DFT results

We ran r2SCAN on r2SCAN+rVV10 geometries on 2H-MoTe2 (P63/mmc) substitutionally doped with arsenic to 4.1×10²⁰ cm⁻³ (1.56% of the tellurium sites) (bulk layered solid, periodic dopant array in the neutral charge state, lattice constrained to that of the undoped solid (r2SCAN+rVV10)) (remark: not checked against measurements) and found that its change from spin-orbit coupling in the Fermi level's depth in the band (undoped host with as many holes in rigid bands) is -0.017 eV.